Simulation summary

marcasite-type iron diselenide, (010) face, 8.7 Å film / SevenNet-l3i5 (machine-learned potential) / specific surface energy: 0.89 J m⁻²
B20 cobalt monosilicide (P2<sub>1</sub>3), (001) face, 6.6 Å film / DFT (r2SCAN) / specific surface energy: 2.09 J m⁻²
fcc copper, (311) face, 4.3 Å film / PET-MAD-S 1.6 (machine-learned potential) / specific surface energy: 1.87 J m⁻²; vs observed: Cu (Fm-3m): mean surface energy = 1.78 J/m²
dicopper oxide (Pn-3m), (111) face, 4.9 Å film / PBEsol+U (remark: doubtful: it includes the strain energy of another functional's geometry) / specific surface energy: 0.98 J m⁻²
L11 PtCo, (11-20) face, 9.3 Å film / DFT-PBEsol / specific surface energy: 2.39 J m⁻²
LiMgPtSn (F-43m), (110) surface, 9.1 Å film / DFT-PBEsol / specific surface energy: 0.97 J m⁻²
W<sub>4</sub>Ti (R-3m), (0001) face, 4.6 Å film / EAM (force field) / specific surface energy: 3.34 J m⁻²
t-tellurium, (0001) face, 7.9 Å film / DFT-PBEsol / specific surface energy: 0.75 J m⁻²
ordered Ga<sub>0.5</sub>Al<sub>0.5</sub>N (P4/mmm), (110) face, 4.1 Å film / DFT-PBEsol / specific surface energy: 1.24 J m⁻²
VNb<sub>3</sub>C<sub>2</sub> (P3m1), (11-20) face, 7.7 Å film / DFT (r2SCAN) / specific surface energy: 3.11 J m⁻²
NiFeB<sub>2</sub> (Pmn2<sub>1</sub>), (010) face, 15.2 Å film / DFT-PBE (remark: doubtful: it includes the strain energy of another functional's geometry) / specific surface energy: 2.66 J m⁻²
ordered Zr<sub>0.5</sub>Hf<sub>0.5</sub>O<sub>2</sub> (P2/c), (001) face, 5.3 Å film / PET-OMat-S+D3(BJ) (machine-learned potential) / specific surface energy: 1.40 J m⁻²
RuZrN<sub>2</sub> (R-3m), (11-20) face, 5.0 Å film / PET-OMat-S (machine-learned potential) / specific surface energy: 2.57 J m⁻²
orthorhombic nickel monogermanide (Pnma), (100) face, 10.6 Å film / DFT (r2SCAN) (remark: doubtful: it includes the strain energy of another functional's geometry) / specific surface energy: 1.96 J m⁻²
NbTa<sub>2</sub>C<sub>3</sub> (I4/mmm), (001) face, 20.0 Å film / PW91 (remark: doubtful: it includes the strain energy of another functional's geometry) / specific surface energy: 1.32 J m⁻²
Rb3BrI2 (P4/mmm), (110) surface, 12.1 Å film / PET-OMAD-S (machine-learned potential) / specific surface energy: 0.13 J m⁻²
SnGeSiN4 (P21/m), (010) surface, 7.9 Å film / PBE+D3(BJ) (remark: doubtful: it includes the strain energy of another functional's geometry) / specific surface energy: 2.00 J m⁻²
pyrite iron disulphide, (001) face, 7.9 Å film / PET-OMat-S (machine-learned potential) / specific surface energy: 1.00 J m⁻²
RuWO<sub>4</sub> (Cmmm), (100) face, 10.2 Å film / DFT-PBE / specific surface energy: 1.50 J m⁻²
Al<sub>2</sub>GaInSb<sub>4</sub> (Cm), (010) face, 4.4 Å film / DFT (r2SCAN) / specific surface energy: 0.46 J m⁻²
Ru<sub>2</sub>NbTi (P4/mmm), (110) face, 4.3 Å film / DFT (r2SCAN) / specific surface energy: 2.31 J m⁻²
Ta2O5 (Cmmm), (010) surface, 6.6 Å film / DFT-PBEsol (remark: doubtful: it includes the strain energy of another functional's geometry) / specific surface energy: 0.82 J m⁻²
rock-salt titanium monocarbide (Fm-3m), (110) face, 6.1 Å film / DFT-PBEsol (remark: doubtful: it includes the strain energy of another functional's geometry) / specific surface energy: 3.78 J m⁻²; vs observed: TiC (Fm-3m): mean surface energy = 1.19 J/m² (face)
Sc3Al2N5 (Immm), (010) surface, 8.9 Å film / DFT (LDA) (remark: doubtful: it includes the strain energy of another functional's geometry) / specific surface energy: 1.39 J m⁻²
zircon-type lutetium orthophosphate (I4<sub>1</sub>/amd), (110) face, 9.6 Å film / DFT-PBEsol / specific surface energy: 1.00 J m⁻²
Si3C2Ge (Imm2), (100) surface, 9.4 Å film / DFT (LDA) (remark: doubtful: it includes the strain energy of another functional's geometry) / specific surface energy: 1.77 J m⁻²
SnSrN<sub>2</sub> (P4/nmm), (100) face, 6.0 Å film / DFT-PBE / specific surface energy: 0.86 J m⁻²
indium gallium zinc oxide (R3m), (11-20) face, 8.4 Å film / revPBE (remark: doubtful: it includes the strain energy of another functional's geometry) / specific surface energy: 0.82 J m⁻²
orthorhombic dicalcium stannide, (001) face, 19.2 Å film / PET-OMAD-S (machine-learned potential) / specific surface energy: 0.96 J m⁻²
lithium calcium orthosilicate (I-42m), (100) face, 5.0 Å film / DFT (r2SCAN) / specific surface energy: 1.12 J m⁻²
cubic double perovskite barium yttrium tantalate, (110) face, 11.9 Å film / DFT-PBEsol / specific surface energy: 1.36 J m⁻²
Al<sub>3</sub>In<sub>2</sub>P<sub>2</sub>As<sub>3</sub> (R3m), (11-20) face, 8.2 Å film / SevenNet-l3i5 (machine-learned potential) / specific surface energy: 0.58 J m⁻²